Q: What does r²SCAN molecular dynamics give for one impact of a neutral 15 eV Ar atom on Cl/Si(100)-(2×1) (two Cl per dimer, one on each atom) (incident along the normal, aimed at a point 0.1 Å from the middle of the widest gap between the top atoms, on a line that passes 1.90 Å from Si 1.2 Å below the top and 0.15 Å from Si 2.5 Å below the top, slab at 0 K) (remark: the total energy wasn't well conserved; one trajectory, not a mean)?
A: The energy of the most energetic Si recoil in the target is 2.77 eV and the energy of the most energetic Cl recoil in the target is 0.23 eV.